compound  system  method  remark  log10 of the forward rate constant in s⁻¹ at 200 °C  log10 of the forward rate constant in s⁻¹ at 300 °C  log10 of the forward rate constant in s⁻¹ at 400 °C  log10 of the reverse rate constant in s⁻¹ at 300 °C, per site at unit coverages  decadic logarithm of the reactive sticking coefficient at 300 °C in the absence of blocking by the layer
step CH3OH* → CH3* + OH* on the (111) surface of rhodium precovered with 1.9 (EtCp) per nm²  surface cell area 1.57 nm²  harmonic transition-state theory on rev-vdW-DF2  this method missed its lab check on clean surfaces' barriers  -9.1  -5.4  -2.7  -6.2  -15.8